{"formula": "hexagonal BaSrZr2Se6", "sg": "P-6m2, No. 187", "xc": "DFT-PBE", "volume [Å³/atom]": 28.4}
{"formula": "CuPt-ordered InGaSb2", "sg": "R3m", "xc": "PET-MAD-S 1.6 (machine-learned potential)", "energy relative to the P-4m2 order [meV/atom]": 4.410}
{"formula": "tetragonal Ru8CuAl7", "sg": "I4/mmm, No. 139", "case": "(001) plane strained biaxially by +1.5%", "xc": "BLYP", "density of states within about 0.4 eV of the Fermi level [states/eV per atom]": 0.855}
{"formula": "orthorhombic HfScW2Mo2", "sg": "Imm2, No. 44", "xc": "DFT-r2SCAN", "density of states within about 0.2 eV of the Fermi level [states/eV per atom]": 0.683}
{"formula": "cubic Si4GeC3", "sg": "P-43m, No. 215", "xc": "DFT-r2SCAN", "computed band gap [eV]": 0.00}
{"formula": "rhombohedral AsGaSe2Te", "sg": "R3m, No. 160", "xc": "vdW-DF-C09", "density of states within about 0.2 eV of the Fermi level [states/eV per atom]": 0.147}
{"formula": "tetragonal ZnSbAsO", "sg": "P4/nmm, No. 129", "xc": "DFT-r2SCAN", "volume [Å³/atom]": 17.0}
{"formula": "Cu2CdSiSe4", "sg": "I-4", "xc": "rSCAN", "remark": "doubtful: it includes the strain energy of another functional's geometry", "formation energy [eV/atom]": -0.45}
{"formula": "orthorhombic TaNb3P4", "sg": "Pmm2, No. 25", "case": "(010) plane strained biaxially by +1.2%", "xc": "DFT-PBEsol", "volume [Å³/atom]": 15.7}
{"formula": "trigonal Cd2SeTe", "sg": "P3m1, No. 156", "xc": "PBE0", "computed smallest direct gap [eV]": 1.780}
{"formula": "rock-salt chromium monocarbide", "xc": "PET-OMat-S (machine-learned potential)", "longitudinal speed of sound in a polycrystal [km/s]": 9.108, "transverse speed of sound in a polycrystal [km/s]": 5.317, "elastic Debye temperature [K]": 862.9}
{"formula": "rhombohedral TiNbN2", "sg": "R-3m, No. 166", "xc": "DFT-PBE", "lowest optical phonon at the zone centre (negative if imaginary) [cm⁻¹]": 126.9}
{"formula": "orthorhombic MnCo7", "sg": "Pmm2, No. 25", "xc": "MACE-MPA-0 (machine-learned potential)", "shear modulus (Hill average) [GPa]": 84.94, "Young's modulus (Hill average) [GPa]": 213.1, "Poisson's ratio (Hill average)": 0.255, "longitudinal speed of sound in a polycrystal [km/s]": 5.387, "transverse speed of sound in a polycrystal [km/s]": 3.091, "elastic Debye temperature [K]": 460.8}
{"formula": "SnSi2", "sg": "Fm-3m", "xc": "GFN1-xTB (tight binding)", "volume [Å³/atom]": 21.8}
{"formula": "W2TiMoSe8", "sg": "Pmm2", "case": "+2% biaxial strain in the (010) plane, other dimensions held", "xc": "GFN1-xTB (tight binding)", "remark": "doubtful: it relaxed to a cell whose proportions differ from the given one's by over 8%", "density of states within about 0.4 eV of the Fermi level [states/eV per atom]": 0.408, "energy relative to the unstrained cell [meV/atom]": 7.215, "mean in-plane stress, positive in tension [GPa]": 2.912}
{"formula": "Au2In3Sb", "sg": "R3m", "xc": "PET-OMat-S (machine-learned potential)", "shear modulus (Hill average) [GPa]": 7.75, "Young's modulus (Hill average) [GPa]": 22.17, "elastic constant C11 [GPa]": 66.33, "elastic constant C12 [GPa]": 53.98, "elastic constant C13 [GPa]": 43.93, "elastic constant C33 [GPa]": 61.54}